Calculated properties

crystal & space group & theory & volume [Å³ per atom] \\
\hline
MgGa2Se4 & P-42m & r2SCAN+D3(BJ) & 25 \\